Simulation summary

rev-vdW-DF2 predicts that Sc in place of one Ta atom 0.6 Å below the N-terminated ε-TaN(10-11) surface has a z(Sc) − z(top atoms of clean surface) of -0.41 Å, a distance of Sc from the ideal lattice position of 0.17 Å, a shortest d(Sc–N) of 2.07 Å, a shortest d(Sc–Ta) of 2.91 Å, a partial charge on Sc from Bader analysis of 1.62 e and a max. host atom displacement of 0.10 Å.